When O7Pb2Y2 (Fd-3m) is calculated with DFT (r2SCAN), the ρ is 7.71 g/cm³, the ΔE vs. competing phases is -35 meV per atom and the atomization energy per atom is 5.39 eV/atom.

When ScSe5 (Cmcm) is calculated with DFT (r2SCAN), the ρ is 4.52 g/cm³, the ΔE vs. competing phases is 130 meV per atom, the atomization energy per atom is 3.47 eV/atom and the Fermi-level density of states is 0.23 per eV per atom.

When low-temperature Al11Mn4 is calculated with DFT (r2SCAN), the ρ is 4.02 g/cm³, the ΔE vs. competing phases is 9 meV per atom, the atomization energy per atom is 3.72 eV/atom and the Fermi-level density of states is 0.30 per eV per atom.

We ran DFT (r2SCAN) on Hf2CN (P4/mmm) and found that its ρ is 13.22 g/cm³, its ΔE vs. competing phases is 12 meV per atom, its atomization energy per atom is 7.84 eV/atom and its Fermi-level density of states is 0.21 per eV per atom.

When V5Se4 (I4/m) is calculated with DFT-PBEsol, the ρ is 6.87 g/cm³, the ΔE vs. competing phases is -24 meV per atom and the Fermi-level density of states is 0.70 per eV per atom.

When La2O5Zr (Pnma) is calculated with DFT-PBEsol, the ρ is 5.78 g/cm³ and the ΔE vs. competing phases is 17 meV per atom.

When Ti8C5 (R-3m) is calculated with DFT (r2SCAN), the ρ is 4.58 g/cm³, the ΔE vs. competing phases is 21 meV per atom, the atomization energy per atom is 6.65 eV/atom and the Fermi-level density of states is 0.34 per eV per atom.

When AlGeW (P3_212) is calculated with DFT (r2SCAN), the ρ is 10.53 g/cm³, the ΔE vs. competing phases is 20 meV per atom, the atomization energy per atom is 5.22 eV/atom and the Fermi-level density of states is 0.58 per eV per atom.

When C15Mn5Y12 (P-62m) is calculated with DFT (r2SCAN), the ρ is 5.23 g/cm³, the ΔE vs. competing phases is -32 meV per atom, the atomization energy per atom is 6.06 eV/atom and the Fermi-level density of states is 0.32 per eV per atom.

When Ir2SiZn (P4/mmm) is calculated with DFT (r2SCAN), the ρ is 14.87 g/cm³, the ΔE vs. competing phases is 45 meV per atom, the atomization energy per atom is 5.59 eV/atom and the Fermi-level density of states is 0.32 per eV per atom.

We ran DFT (r2SCAN) on La4Ni2InB6 (R-3m) and found that its ρ is 6.86 g/cm³, its ΔE vs. competing phases is 21 meV per atom, its atomization energy per atom is 5.49 eV/atom and its Fermi-level density of states is 0.31 per eV per atom.

When Nb3Mo5 (Im-3m) is calculated with DFT (r2SCAN), the ρ is 9.60 g/cm³, the ΔE vs. competing phases is 10 meV per atom, the atomization energy per atom is 6.02 eV/atom and the Fermi-level density of states is 0.49 per eV per atom.

When Cd4Se3Te (Pmm2) is calculated with r2SCAN+rVV10, the ρ is 5.66 g/cm³, the ΔE vs. competing phases is 8 meV per atom and the atomization energy per atom is 2.66 eV/atom.

When Ca3SbI3 (I4132) is calculated with r2SCAN+rVV10, the ρ is 4.07 g/cm³, the ΔE vs. competing phases is -18 meV per atom and the atomization energy per atom is 3.64 eV/atom.

When OSc2Se2 (C2/m) is calculated with DFT (r2SCAN), the ρ is 4.32 g/cm³, the ΔE vs. competing phases is 44 meV per atom and the atomization energy per atom is 5.75 eV/atom.

When FeSi-type SiTc is calculated with DFT (r2SCAN), the ρ is 7.84 g/cm³, the ΔE vs. competing phases is -17 meV per atom, the atomization energy per atom is 5.99 eV/atom and the Fermi-level density of states is 0.68 per eV per atom. Experimentally, it has a density of 7.848 g/cm³ (X-ray).

We ran DFT (r2SCAN) on TlIn5S6 (P21/m) and found that its ρ is 5.23 g/cm³, its ΔE vs. competing phases is -6 meV per atom and its atomization energy per atom is 3.36 eV/atom.

We ran DFT (r2SCAN) on Co7NiSi16 (Fm-3m) and found that its ρ is 5.08 g/cm³, its ΔE vs. competing phases is -1 meV per atom, its atomization energy per atom is 5.10 eV/atom and its Fermi-level density of states is 0.31 per eV per atom.

We ran DFT (r2SCAN) on Si3V5 (I4/mcm) and found that its ρ is 5.48 g/cm³, its ΔE vs. competing phases is -74 meV per atom, its atomization energy per atom is 5.29 eV/atom and its Fermi-level density of states is 0.58 per eV per atom. In experiments on it, the density is 5.27 g/cm³ (specific gravity).

We ran DFT (r2SCAN) on kagome Fe3Sn2 and found that its ρ is 8.19 g/cm³, its ΔE vs. competing phases is 70 meV per atom, its atomization energy per atom is 4.03 eV/atom and its Fermi-level density of states is 0.53 per eV per atom.

We ran DFT (r2SCAN) on MgS2Zn (I-42d) and found that its ρ is 3.03 g/cm³, its ΔE vs. competing phases is 27 meV per atom and its atomization energy per atom is 3.58 eV/atom.

We ran DFT-PBEsol on SrNi2As2 (I4/mmm) and found that its ρ is 6.88 g/cm³, its ΔE vs. competing phases is -17 meV per atom and its Fermi-level density of states is 0.51 per eV per atom.

When Mn3Co4Ga (I4/mmm) is calculated with DFT (r2SCAN), the ρ is 8.54 g/cm³, the ΔE vs. competing phases is 46 meV per atom, the atomization energy per atom is 4.09 eV/atom and the Fermi-level density of states is 0.62 per eV per atom.

We ran DFT-PBEsol on InSbTi6 (Pm-3) and found that its ρ is 6.30 g/cm³, its ΔE vs. competing phases is 4 meV per atom and its Fermi-level density of states is 1.60 per eV per atom.